{"formula": "V2P", "sg": "Pnma", "xc": "DFT-r2SCAN", "ρph(300 K) along the best-conducting direction (r2SCAN, SOC-corrected where applicable) [μΩ·cm]": 39.63}
{"formula": "rock salt yttrium monoselenide", "xc": "DFT-r2SCAN", "ρph(300 K) along the best-conducting direction (r2SCAN, SOC-corrected where applicable) [μΩ·cm]": 37.09}
{"formula": "Ti4Al2CO", "sg": "P-3m1", "xc": "DFT-r2SCAN", "ρph(300 K) along the best-conducting direction (r2SCAN, SOC-corrected where applicable) [μΩ·cm]": 27.07, "phonon-limited resistivity–density product at 300 K [μΩ cm g/cm³]": 157.3}
{"formula": "hexagonal Y₃InN₂", "sg": "#194", "xc": "DFT-r2SCAN", "ρph(300 K) along the best-conducting direction (r2SCAN, SOC-corrected where applicable) [μΩ·cm]": 23.99}
{"formula": "trigonal Zr₃CN₂", "sg": "#164", "xc": "DFT-r2SCAN", "ρph(300 K) along the best-conducting direction (r2SCAN, SOC-corrected where applicable) [μΩ·cm]": 15.57}
{"formula": "orthorhombic Sc₃TiN₄", "sg": "#65", "xc": "DFT-r2SCAN", "ρph(300 K) along the best-conducting direction (r2SCAN, SOC-corrected where applicable) [μΩ·cm]": 13.56}
{"formula": "monoclinic Sc₅Se₅S₂", "sg": "#12", "xc": "DFT-r2SCAN", "ρph(300 K) along the best-conducting direction (r2SCAN, SOC-corrected where applicable) [μΩ·cm]": 48.73}
{"formula": "Ti2GaN", "sg": "P63/mmc", "xc": "DFT-r2SCAN", "ρph(300 K) along the best-conducting direction (r2SCAN, SOC-corrected where applicable) [μΩ·cm]": 21.00}
{"formula": "tetragonal BaNb₇O₉", "sg": "#123", "xc": "DFT-r2SCAN", "ρph(300 K) along the best-conducting direction (r2SCAN, SOC-corrected where applicable) [μΩ·cm]": 26.53}
{"formula": "trigonal Li₃Cu₂Zn₄", "sg": "#164", "xc": "DFT-r2SCAN", "ρph(300 K) along the best-conducting direction (r2SCAN, SOC-corrected where applicable) [μΩ·cm]": 6.27}
{"formula": "tetragonal ScAg₂In₄", "sg": "#123", "xc": "DFT-r2SCAN", "ρph(300 K) along the best-conducting direction (r2SCAN, SOC-corrected where applicable) [μΩ·cm]": 16.03}
{"formula": "orthorhombic Ni₂PdSi", "sg": "#63", "xc": "DFT-r2SCAN", "ρph(300 K) along the best-conducting direction (r2SCAN, SOC-corrected where applicable) [μΩ·cm]": 9.54}
{"formula": "monoclinic Zr₄N₃", "sg": "#12", "xc": "DFT-r2SCAN", "ρph(300 K) along the best-conducting direction (r2SCAN, SOC-corrected where applicable) [μΩ·cm]": 25.38}
{"formula": "orthorhombic SrPdIn₂", "sg": "#63", "xc": "DFT-r2SCAN", "ρph(300 K) along the best-conducting direction (r2SCAN, SOC-corrected where applicable) [μΩ·cm]": 16.36}
{"formula": "tetragonal LaRhP", "sg": "#109", "xc": "DFT-r2SCAN", "ρph(300 K) along the best-conducting direction (r2SCAN, SOC-corrected where applicable) [μΩ·cm]": 65.22}
{"formula": "rock salt thulium monophosphide", "xc": "DFT-r2SCAN", "ρph(300 K) along the best-conducting direction (r2SCAN, SOC-corrected where applicable) [μΩ·cm]": 28.12}